Calculated properties

monoclinic hafnium(IV) oxide(001) slab, 13.2-Å-thick slab
functional: r2SCAN+SOC
electron affinity (EA): 3.1 eV
measured: HfO2 (phase not stated): electron affinity = 2.7 eV

AlN (space group Fm-3m), (110) surface, 5.7 Å film
functional: PBE+D3(BJ)
E_vac − E_VBM: 4.6 eV
measured: AlN (P63mc): ionisation energy = 9.5 eV (air-exposed epitaxial film, unchanged after sputter and anneal, synchrotron ARUPS)

magnesium metasilicate(001) slab (space group C2/m, #12), 22.2-Å-thick slab
functional: DFT (LDA)
electron affinity (EA): 4.0 eV

TiCrN₂ (space group P4/mmm, #123)
functional: DFT-PBE
volume per atom: 9 Å³/atom

HfZrN2 (space group P4/mmm), (110) surface, 4.6 Å film
functional: PET-OMAD-S (machine-learned potential)
surface formation energy: 1.5 J m⁻²

ScAlN2 (space group R-3m), (11-20) surface, 4.6 Å film
functional: PET-OMat-S (machine-learned potential)
surface formation energy: 2.8 J m⁻²

silicon(IV) oxide (space group C2, #5), substitutional Al on the Si site (site 2 of 4), doped with 12.5% aluminum
functional: DFT-PBE
total spin moment m_s of the cell: 1 μ_B
max. atomic spin moment m_s: 0.170 μ_B

rhombohedral lanthanum oxide fluoride(0001) slab (space group R-3m, #166), 6.7-Å-thick slab
functional: PBEsol+D3(BJ)
electron affinity (EA): 0.9 eV

chromium oxide bromide, 2D form
functional: DFT-PBEsol
max. atomic spin moment m_s: 2.715 μ_B

LaTh₃Zn₂ (space group Fmm2, #42)
functional: r2SCAN+D3(BJ)
density of states within about 0.4 eV of the Fermi energy: 1.065 states/eV per atom

Hf₃ScGa₂Al₂ (space group C2/m, #12)
functional: MACE-MPA-0 (machine-learned potential)
polycrystalline shear wave velocity: 2.657 km/s
θ_D from the mean sound velocity: 331.9 K

Ga₂Al₂P₃As(010) slab (space group Cm, #8), 7.9-Å-thick slab
functional: DFT-PBEsol
electron affinity (EA): 4.2 eV

Ce2NiSi3 (space group P-6m2)
functional: MACE-MPA-0 (machine-learned potential)
formation enthalpy: -0.7 eV per atom

Pt₆Se₅STe₆ (space group P31m, #157)
functional: r2SCAN+D3(BJ)
computed bandgap energy: 0.0 eV

ordered CoGe₀.₅Si₀.₅(100) slab (space group P2₁, #4), 4.5-Å-thick slab
functional: DFT-PBE
average nearest-neighbour interatomic distance: 2.350 Å
distance between the top and bottom atomic planes of the slab: 3.141 Å
minimum interatomic distance: 2.301 Å

ordered Zn₀.₇₅Cd₀.₂₅S (space group P-43m, #215)
functional: DFT-PBE
volume per atom: 22 Å³/atom

HfTaCN (space group R3m, #160), neutral C-on-N antisite, 28-atom cell, chemical potentials of the pure elements
functional: DFT (LDA)
defect formation enthalpy ΔH_f: 1.8 eV

HfSi2GeO8 (space group P-1)
functional: DFT-PBE
remark: doubtful: it includes the strain energy of another functional's geometry
E_mix (ref. Si₃GeO₈ and Hf₃GeO₈, both C2/m): 74.44 meV/atom

CdHg₄Se₄Te (space group Imm2, #44)
functional: PET-MAD-S 1.6+D3(BJ) (machine-learned potential)
formation enthalpy: -0.3 eV per atom

D022 niobium trialuminide
functional: DFT-r2SCAN
density of states within about 0.4 eV of the Fermi energy: 0.133 states/eV per atom

SnBiSbTe₄ (space group R3m, #160), 2D form, 1L
functional: DFT (LDA)
cleaving energy: 0.3 J m⁻²

CSi₅ (space group P3m1, #156), substitutional Co on the Si site (site 2 of 5), sublattice concentration 1/20
functional: SevenNet-l3i5 (machine-learned potential)
ΔE_sub: 0.3 eV

ordered PbS₀.₇₅Se₀.₂₅ (space group R-3m, #166)
functional: DFT-PBE
computed bandgap energy: 0.5 eV

spinel manganese thiochromite (space group Fd-3m, #227), neutral Mn vacancy, 28-atom cell, chemical potentials of the pure elements
functional: DFT-PBE
remark: not the ground state
defect formation enthalpy ΔH_f: 1.5 eV

In₂SbBi (space group P4mm, #99), 2D form, 1L
functional: rVV10
density of states within about 0.2 eV of the Fermi energy: 0.249 states/eV per atom

MnNi₃O₄ (space group P2/m, #10)
functional: DFT-r2SCAN
density of states within about 0.4 eV of the Fermi energy: 0.022 states/eV per atom
max. atomic spin moment m_s: 4.051 μ_B

BaCaZr2O6 (space group I-42m)
functional: DFT (LDA)
hole effective mass (harmonic mean over directions): 1.224 m₀

spinel tritin tetranitride (space group Fd-3m, #227), neutral N vacancy, 28-atom supercell, Sn-rich conditions
functional: vdW-DF-C09
remark: doubtful: it includes the strain energy of another functional's geometry
defect formation enthalpy ΔH_f: 1.4 eV

MgCrO4 (space group I41/amd)
functional: DFT-r2SCAN
computed E_g^dir: 2.091 eV

InAl2P2As (space group P3m1)
functional: PET-MAD-S 1.6 (machine-learned potential)
second-order elastic constant C44: 33.12 GPa

IrPd(110) slab (space group P4/mmm, #123), 9.7-Å-thick slab
functional: DFT-PBEsol
density of states within about 0.2 eV of the Fermi energy: 1.534 states/eV per atom

CuZr₂, film, in (001) orientation,, about 11 Å thick, with aluminum in place of the outermost zirconium
functional: optB86b-vdW
work function φ: 4.2 eV